Calculated properties

La₈AgAuAl₂ (I4/mmm, #139) by revTPSS (remark: doubtful: it includes the strain energy of another functional's geometry) → energy of mixing from La4AgAl and La4AuAl in the P4/mmm structure -3.215 meV/atom